- V₉Sb₇O₃₂ (P1̄): r2SCAN+U E above hull 4 meV per atom, D_calc 5.80 g/cm3, E_form (SOC) -2.130 eV per atom